First-principles data

Q: What does PBEsol on HSE06 geometries give for the model's only Hf atom bonded to eight O in the amorphous HfO2 in a stack of HfO2/SiO2 on Si(001) (remark: atoms' shifts narrowly missed their lab check; one small model of the interface; the frozen core made Hf's shifts 21% too large in test molecules)?
A: The initial-state Hf 4f BE shift vs. the mean BE inside a-HfO2 is 0.33 eV.